4H-SiC (space group P63mc), vacancy of C, in its lowest form at each charge by r2SCAN (remark: not checked against measurements) -> V_rel (q = +2, EF = VBM) 0.1 Å^3, charge-state +2 relaxation volume, Fermi level pinned to the conduction band edge 0.9 Å^3, formation energy shift per percent of tensile biaxial (001) strain, q = +2, at EF = EV -58 meV/%, strain derivative of the defect formation energy under uniaxial tension along [100], charge state +2, Fermi level at the VBM -23 meV/%
diamond cubic Si (space group Fd-3m), interstitial vanadium (V, which isn't a vacancy), in its lowest form at each charge by HSE06 (remark: the spin is unsure) -> defect relaxation volume for q = 0 4.4 Å^3, formation energy sensitivity to equibiaxial tensile strain in the (001) plane for the defect with charge 0, ∂E_form/∂ε -34 meV/%, strain coefficient of the formation energy for uniaxial stress along [110], tension positive, charge state q = 0 -16 meV/%
wurtzite GaN (space group P63mc), interstitial Au, in its lowest form at each charge by r2SCAN (remark: not checked against measurements) -> defect relaxation volume for q = 0 25.2 Å^3, formation energy sensitivity to equibiaxial tensile strain in the (001) plane for the defect with charge 0, ∂E_form/∂ε -507 meV/%, lowest slope of formation energy vs. tensile strain among defect orientations, uniaxial stress along [100], charge 0 -217 meV/%, strain sensitivity of the defect formation energy under [100] uniaxial tensile stress, signed maximum over orientations (q = 0) -131 meV/%
HfZrO4 (space group Pc), Al on Hf's site next to C on O's site, an ordered alloy, in its lowest form at each charge by r2SCAN (remark: not checked against measurements) -> V_rel (q = +3, EF = VBM) 4.8 Å^3, charge-state +3 relaxation volume, Fermi level pinned to the conduction band edge 11.0 Å^3, formation energy shift per percent of tensile biaxial (001) strain, q = +3, at EF = EV -129 meV/%, strain derivative of the defect formation energy under uniaxial tension along [100], charge state +3, Fermi level at the VBM -79 meV/%